First-principles data

formula & space group & method & density [g/cm³] & energy above competing phases [meV/atom] & states at Fermi level [per eV per atom] \\
\hline
Nd5Ge3C & P63/mcm & r²SCAN & 6.88 & 86 & 0.93 \\